DFT results

Crystal	Symmetry	Theory	Direct absorption edge (α = 1 μm⁻¹) [eV]	Calculated E<sub>onset</sub> − E<sub>g</sub> [eV]	Direct absorption edge (α = 10 μm⁻¹) [eV]	α at 589 nm (direct transitions only) [per μm]	Theoretical maximum power conversion efficiency of a 0.5 μm thick solar cell from direct absorption [%]
C<sub>5</sub>H<sub>7</sub>N<sub>3</sub>O<sub>3</sub>	#14	r2SCAN+rVV10 shifted to the HSE06 gap	4.68	0.08	4.74	0.00	0.0